Computed values

MoF6* + B* -> MoF5* + BF* on Mo (321) by harmonic transition-state theory on r2SCAN+rVV10//rev-vdW-DF2 (remark: the same calculation in rev-vdW-DF2 missed its lab check on barriers; only an estimate, as no saddle converged; a reactant or product has no intact minimum) -> base-10 logarithm of the per-site reverse rate constant in s⁻¹ at 300 °C and unit coverages -14.4
reaction Si2H6* → 2 SiH3* on Si-terminated tetragonal MoSi2(112) precovered with 7.3 O per nm², surface cell area 1.24 nm² by harmonic transition-state theory on RPBE//rev-vdW-DF2 (remark: the surface itself rearranges; the layer rearranges into a lower form than its reference; the layer has a lower arrangement that the search missed; counts from the reactant's rearranged layer; may include a further rebuilding of the surface; DFT didn't follow the whole path) -> base-10 logarithm of the per-site reverse rate constant in s⁻¹ at 300 °C and unit coverages -8.4
reaction RuF* → Ru* + F* on Ru(0001) precovered with 7.9 SiF per nm², surface cell area 1.02 nm² by harmonic transition-state theory on RPBE//rev-vdW-DF2 (remark: the layer has a lower arrangement that the search missed; the barrier may be too high, as the path starts above the reactants' lowest state; counts from the reactant's rearranged layer; the top may be too high, as its layer is in a higher form than the reactant's; the search may have missed a lower arrangement of the layer; a lower path, on which other bonds change too, may exist) -> base-10 logarithm of the per-site reverse rate constant in s⁻¹ at 300 °C and unit coverages -4.3
the reaction SiI4* → SiI3* + I* on Si/Ti-terminated C54-TiSi2(131) (axes a < b < c) by harmonic transition-state theory on rev-vdW-DF2 (remark: this method missed its lab check on barriers; it probably has a faster way to split; no saddle, as the path falls straight to the products; a reactant or product has no intact minimum) -> base-10 logarithm of the per-site reverse rate constant in s⁻¹ at 300 °C and unit coverages 0.7